DFT results

[G0W0 with the Bethe-Salpeter equation (from r2SCAN)] rhombohedral CaSiF₆ (R3̄): calculated G0W0+BSE optical gap = 11.27 eV, lowest direct exciton energy (G0W0+BSE) = 11.30 eV, calculated exciton binding energy E_b accounted for in the optical band gap = 1.81 eV